With r²SCAN+rVV10, we obtain for layered hexagonal (held flat) AlN with Sc on 33.3% of the cation sites (clamped to the wurtzite phase's (0001) plane at +3% biaxial strain, one quasi-random Al32Sc16N48 cell) (remark: not checked against measurements) a total energy difference with respect to the wurtzite-phase film of 65.3 meV per formula unit.
With PBEsol, we obtain for planar-constrained hexagonal h-GaN with 33.3% of the cations replaced by Y (εxx = εyy = -2% referred to the wurtzite phase's (0001) plane, one SQS realization, Ga₃₂Y₁₆N₄₈) (remark: not checked against measurements) a total energy difference with respect to the wurtzite-phase film of 379.7 meV per formula unit.
Calculations on planar-constrained hexagonal h-GaN with 25% of the cations replaced by Sc (εxx = εyy = +2% referred to the wurtzite phase's (0001) plane, one SQS realization, Ga₃₆Sc₁₂N₄₈) with LDA (remark: not checked against measurements) yield a total energy difference with respect to the wurtzite-phase film of 270.0 meV per formula unit.
With HSE06 on r²SCAN+rVV10 geometries, we obtain for layered hexagonal (held flat) AlN with Zn on 8.33% of the cation sites and Si on 8.33% of the cation sites (clamped to the wurtzite phase's (0001) plane at -2% biaxial strain, one quasi-random Al40Zn4Si4N48 cell) (remark: not checked against measurements) a total energy difference with respect to the wurtzite-phase film of 608.6 meV per formula unit.
Calculations on layered hexagonal (held flat) GaN with Sc on 8.33% of the cation sites (clamped to the wurtzite phase's (0001) plane at +1% biaxial strain, one quasi-random Ga44Sc4N48 cell) with LDA (remark: not checked against measurements) yield a total energy difference with respect to the wurtzite-phase film of 458.6 meV per formula unit.
Calculations on planar-constrained hexagonal h-AlN with 16.7% of the cations replaced by La (εxx = εyy = -2% referred to the wurtzite phase's (0001) plane, one SQS realization, Al₄₀La₈N₄₈) with r²SCAN+rVV10 (remark: not checked against measurements) yield a total energy difference with respect to the wurtzite-phase film of 481.0 meV per formula unit.
With LDA, we obtain for planar-constrained hexagonal h-AlN with 16.7% of the cations replaced by Sc (εxx = εyy = -2% referred to the wurtzite phase's (0001) plane, one SQS realization, Al₄₀Sc₈N₄₈) (remark: not checked against measurements) a total energy difference with respect to the wurtzite-phase film of 455.5 meV per formula unit.
Calculations on layered hexagonal (held flat) GaN with Gd on 16.7% of the cation sites (clamped to the wurtzite phase's (0001) plane at -3% biaxial strain, one quasi-random Ga40Gd8N48 cell) with r²SCAN+rVV10 (remark: not checked against measurements) yield a total energy difference with respect to the wurtzite-phase film of 540.7 meV per formula unit.
With PBEsol, we obtain for planar-constrained hexagonal h-AlN with 25% of the cations replaced by Sc (εxx = εyy = +1% referred to the wurtzite phase's (0001) plane, one SQS realization, Al₃₆Sc₁₂N₄₈) (remark: not checked against measurements) a total energy difference with respect to the wurtzite-phase film of 175.9 meV per formula unit.
Calculations on planar-constrained hexagonal h-AlN with 41.7% of the cations replaced by Sc (εxx = εyy = 0% referred to the wurtzite phase's (0001) plane, one SQS realization, Al₂₈Sc₂₀N₄₈) with HSE06 on r²SCAN+rVV10 geometries (remark: not checked against measurements) yield a total energy difference with respect to the wurtzite-phase film of 169.1 meV per formula unit.
With HSE06 on r²SCAN+rVV10 geometries, we obtain for planar-constrained hexagonal h-Al₀.₇₅Sc₀.₂₅N with 16.7% of the cations replaced by Ga (εxx = εyy = -1% referred to the wurtzite phase's (0001) plane, one SQS realization, Al₂₈Sc₁₂Ga₈N₄₈) (remark: not checked against measurements) a total energy difference with respect to the wurtzite-phase film of 403.3 meV per formula unit.
With PBEsol, we obtain for planar-constrained hexagonal h-Al₀.₇₅Sc₀.₂₅N with 8.33% of the cations replaced by B (εxx = εyy = -1% referred to the wurtzite phase's (0001) plane, one SQS realization, Al₃₂Sc₁₂B₄N₄₈) (remark: not checked against measurements) a total energy difference with respect to the wurtzite-phase film of 214.2 meV per formula unit.
Calculations on planar-constrained hexagonal h-Al₀.₆₇Sc₀.₃₃N with 8.33% of the cations replaced by Ga (εxx = εyy = +1% referred to the wurtzite phase's (0001) plane, one SQS realization, Al₂₈Sc₁₆Ga₄N₄₈) with PBEsol (remark: not checked against measurements) yield a total energy difference with respect to the wurtzite-phase film of 147.1 meV per formula unit.
Calculations on planar-constrained hexagonal h-GaN with 50% of the cations replaced by Sc (εxx = εyy = -1% referred to the wurtzite phase's (0001) plane, one SQS realization, Ga₂₄Sc₂₄N₄₈) with LDA (remark: not checked against measurements) yield a total energy difference with respect to the wurtzite-phase film of 200.4 meV per formula unit.
Calculations on planar-constrained hexagonal h-Al₀.₆₇Sc₀.₃₃N with 16.7% of the cations replaced by Ga (εxx = εyy = +3% referred to the wurtzite phase's (0001) plane, one SQS realization, Al₂₄Sc₁₆Ga₈N₄₈) with r2SCAN (remark: not checked against measurements) yield a total energy difference with respect to the wurtzite-phase film of 116.7 meV per formula unit.
With r2SCAN, we obtain for planar-constrained hexagonal h-AlN with 50% of the cations replaced by Sc (εxx = εyy = 0% referred to the wurtzite phase's (0001) plane, one SQS realization, Al₂₄Sc₂₄N₄₈) (remark: not checked against measurements) a total energy difference with respect to the wurtzite-phase film of 100.6 meV per formula unit.
With PBEsol, we obtain for planar-constrained hexagonal h-GaN with 8.33% of the cations replaced by Y (εxx = εyy = 0% referred to the wurtzite phase's (0001) plane, one SQS realization, Ga₄₄Y₄N₄₈) (remark: not checked against measurements) a total energy difference with respect to the wurtzite-phase film of 480.9 meV per formula unit.
With r2SCAN, we obtain for planar-constrained hexagonal h-ZnO with 16.7% of the cations replaced by Mg (εxx = εyy = -1% referred to the wurtzite phase's (0001) plane, one SQS realization, Zn₄₀Mg₈O₄₈) (remark: not checked against measurements) a total energy difference with respect to the wurtzite-phase film of 280.6 meV per formula unit.
With r²SCAN+rVV10, we obtain for planar-constrained hexagonal h-Al₀.₆₇Sc₀.₃₃N with 16.7% of the cations replaced by B (εxx = εyy = +3% referred to the wurtzite phase's (0001) plane, one SQS realization, Al₂₄Sc₁₆B₈N₄₈) (remark: not checked against measurements) a total energy difference with respect to the wurtzite-phase film of 163.7 meV per formula unit.
Calculations on layered hexagonal (held flat) AlN with In on 33.3% of the cation sites (clamped to the wurtzite phase's (0001) plane at +3% biaxial strain, one quasi-random Al32In16N48 cell) with HSE06 on r²SCAN+rVV10 geometries (remark: not checked against measurements) yield a total energy difference with respect to the wurtzite-phase film of 334.6 meV per formula unit.
Calculations on layered hexagonal (held flat) AlN with La on 8.33% of the cation sites (clamped to the wurtzite phase's (0001) plane at +2% biaxial strain, one quasi-random Al44La4N48 cell) with r²SCAN+rVV10 (remark: not checked against measurements) yield a total energy difference with respect to the wurtzite-phase film of 322.9 meV per formula unit.
With HSE06 on r²SCAN+rVV10 geometries, we obtain for planar-constrained hexagonal h-Al₀.₇₅Sc₀.₂₅N with 8.33% of the cations replaced by Y (εxx = εyy = -2% referred to the wurtzite phase's (0001) plane, one SQS realization, Al₃₂Sc₁₂Y₄N₄₈) (remark: not checked against measurements) a total energy difference with respect to the wurtzite-phase film of 412.4 meV per formula unit.
Calculations on planar-constrained hexagonal h-AlN with 33.3% of the cations replaced by Lu (εxx = εyy = +2% referred to the wurtzite phase's (0001) plane, one SQS realization, Al₃₂Lu₁₆N₄₈) with PBEsol (remark: not checked against measurements) yield a total energy difference with respect to the wurtzite-phase film of 168.1 meV per formula unit.
With PBEsol, we obtain for planar-constrained hexagonal h-GaN with 8.33% of the cations replaced by Lu (εxx = εyy = -1% referred to the wurtzite phase's (0001) plane, one SQS realization, Ga₄₄Lu₄N₄₈) (remark: not checked against measurements) a total energy difference with respect to the wurtzite-phase film of 538.2 meV per formula unit.